With DFT-r2SCAN, we obtain for La3Ni8In in R3m a plasma energy of 2.22 eV, a r.m.s. Fermi speed of 2.23 ×10⁵ m/s, a ρ_0 × λ of 23.8 ×10⁻¹⁶ Ω m², a plasma frequency along the direction where it is lowest of 1.65 eV, a largest principal plasma frequency of 2.45 eV and a ρ × λ (best axis) of 19.8 ×10⁻¹⁶ Ω m².